Calculated properties

When trigonal ordered Cs1.5Na0.5CN (P-3m1, no. 164) is calculated with DFT-HSE06, the computed direct band gap is 0.74 eV.